formula; symmetry; case; theory; remark; result; experiment
rhombohedral AgGdS2; R3m; -3.6% isotropic strain within the (0001) plane; PBE; -; "highest spin moment of any atom 6.775 Bohr magnetons; strain energy 18.58 meV/atom; avg. in-plane stress (+ = tension) -3.219 GPa"; -
orthorhombic SnCrNaO4; Imma; -; PBE+U; -; highest spin moment of any atom 2.980 Bohr magnetons; -
cubic FeSi (iron monosilicide); Fm-3m; -; HSE06; not the ground state; highest spin moment of any atom 2.837 Bohr magnetons; -
monoclinic CoMnP2O7; C2; -; PBE+U; -; highest spin moment of any atom 4.660 Bohr magnetons; -
Co3O4; Fd-3m; -; WC; -; highest spin moment of any atom 2.224 Bohr magnetons; ordered moment = 3.4 μB (spinel, for Co, neutron diffraction)
tetragonal NiCdCa2O6; P4/mmm; -; PBEsol; doubtful; highest spin moment of any atom 0.490 Bohr magnetons; -
LaFeAl2O6; I-42m; -; PBE; not the ground state; highest spin moment of any atom 4.107 Bohr magnetons; -
Na2Mn2F7; Imm2; -; PBE+U; -; highest spin moment of any atom 4.560 Bohr magnetons; -